rock-salt MgO with 1 Be for Mg in 16 formula units, (001) film at -1% biaxial strain, space group Cm | DFT (LDA) (remark: not checked against measurements) | strain energy relative to the stress-free cell 3.8 meV per formula unit | mean in-plane stress (positive if tensile) -3.5 GPa
TiO₂ in its rutile form, (101) film strained 50% of the way to the lattice of IrO2, space group P21/c | DFT (PBEsol) (remark: not checked against measurements) | strain energy relative to the stress-free cell 2.7 meV per formula unit | mean in-plane stress (positive if tensile) -1.8 GPa | strain imposed on the film's plane through the basal lattice constant (positive if tensile) -1.31 % | strain imposed on the film's plane through lattice constant c (positive if tensile) 3.66 %